Simulation summary

crystal & symmetry & case & method & remark & work function [eV] \\
\hline
monoclinic InAuNiSn intermetallic & C2/m & (010) face, 4.1 Å film & DFT (r2SCAN) & - & 4.44 \\
monoclinic WReS$_3$Se & Cm & 2D slab, 2 layers & DFT (r2SCAN) & doubtful & 4.11 \\
tetragonal Ti$_5$Ru$_4$Cu intermetallic & P4/m & (101) face, 11.1 Å film & HISS & - & 3.34 \\
Zr$_2$NiZn$_3$ intermetallic & - & film, in (10$\bar{1}$0) orientation,, about 9 Å thick (on the ordered crystal's own axes) & DFT (r2SCAN) & doubtful & 3.60 \\